Computed values

Compound  Method  Remark  E_act vs. separately adsorbed reactants [eV]
elementary step HI(ads) + O(ads) → OH(ads) + I(ads) on Mo(111)  rev-vdW-DF2  this method missed its lab check  0.33